Calculations on the Ba-Ni-Ga compound BaNiGa₃ [I4mm] with r2SCAN yield a plasma frequency of 4.82 eV, a square root of the mean-square Fermi velocity of 5.70 ×10⁵ m/s, a resistivity–mean free path product (ρλ) of 12.9 ×10⁻¹⁶ Ω m², a lowest plasma frequency ω_p of 3.96 eV, a plasma frequency along the direction where it is highest of 5.20 eV and a ρλ product along the best axis of 10.9 ×10⁻¹⁶ Ω m².
With r2SCAN, we obtain for the Ti-Ni-Pt-In compound TiNiPtIn [F4̄3m] an interband contribution to ε_2 at 0.5 eV of 49, an interband contribution to ε_2 at 0.75 eV of 46, an interband contribution to ε_2 at 1 eV of 20, an interband contribution to ε_2 at 1.25 eV of 15, an interband contribution to ε_2 at 1.5 eV of 16 and an interband contribution to ε_2 at 2 eV of 21.